First-principles data

tetragonal Co1 Fe1 Pt2 (No. 123)
functional: DFT (r2SCAN)
lowest optical phonon frequency at Γ (imaginary shown as negative): 89.19 cm⁻¹

TaNbN2 (P-6)
functional: SevenNet-0 (machine-learned potential)
lowest optical phonon frequency at Γ (imaginary shown as negative): 95.42 cm⁻¹